DFT results

When the (112) slab of tetragonal WSi2 with one I atom substituted at the W site 5.1 Å below its Si-terminated surface is calculated with BEEF-vdW on rescaled rev-vdW-DF2 geometries (remark: the same calculation in rev-vdW-DF2 missed its lab check on pure metals; metastable, as a structure with a displaced host atom lies lower), the substitution energy (I taken from gaseous HI minus ½ H2, W returned to solid W) is 7.57 eV.

When As in place of one Si atom 0.6 Å below the Si-terminated hexagonal MoSi2(10-11) surface is calculated with rev-vdW-DF2 (remark: this method missed its lab check on pure metals), the substitution energy (As taken from gaseous AsH3 minus 3/2 H2, Si returned to solid Si) is -1.21 eV and the segregation energy (from the like site 4.5 Å deep, negative if this site is favored) is -1.26 eV.

We ran r2SCAN+rVV10 on rescaled rev-vdW-DF2 geometries on one N-for-Si substitution 0.4 Å deep in ZrSi2(021) with Si termination (axes c < a < b, N relaxes off the site) (remark: the same calculation in rev-vdW-DF2 missed its lab check on pure metals) and found that its substitution energy (N taken from gaseous NH3 minus 3/2 H2, Si returned to solid Si) is 0.53 eV and its segregation energy (from the like site 5.3 Å deep, negative if this site is favored) is -2.53 eV.

We ran r2SCAN+rVV10 on rescaled rev-vdW-DF2 geometries on substitutional N at the Ti site 4.2 Å below the Al-terminated γ-TiAl(110) surface (Miller indices refer to the four-atom cell, N relaxes away from the lattice site) (remark: the same calculation in rev-vdW-DF2 missed its lab check on pure metals; the slab may have a lower magnetic state) and found that its substitution energy (N taken from gaseous NH3 minus 3/2 H2, Ti returned to solid Ti) is 0.59 eV.

When Ru in place of one Si atom 1.4 Å below the Si-terminated MnP-type RhSi(011) surface (axes b < a < c) is calculated with BEEF-vdW on rescaled rev-vdW-DF2 geometries (remark: the same calculation in rev-vdW-DF2 missed its lab check on pure metals), the substitution energy (Ru taken from solid Ru, Si returned to solid Si) is 3.33 eV and the segregation energy (from the like site 4.2 Å deep, negative if this site is favored) is -0.47 eV.

When Pd(100) with one Pd atom 3.9 Å below the surface replaced by Br is calculated with rev-vdW-DF2 (remark: this method missed its lab check on pure metals), the substitution energy (Br taken from gaseous HBr minus ½ H2, Pd returned to solid Pd) is 1.32 eV.

We ran RPBE on rescaled rev-vdW-DF2 geometries on Si-terminated NbSi2(10-12) with one Nb atom 0.7 Å below the surface replaced by Mg (remark: the same calculation in rev-vdW-DF2 missed its lab check on pure metals) and found that its substitution energy (Mg taken from solid Mg, Nb returned to solid Nb) is 1.02 eV and its segregation energy (from the like site 4.1 Å deep, negative if this site is favored) is -1.85 eV.

We ran PBEsol on r2SCAN geometries on Ir at an W site in a-W64B20N16 (mean value over the sites sampled) (remark: not checked against measurements; a learned potential made the glass) and found that its substitution energy (against bulk Ir and bulk W) is -0.04 eV.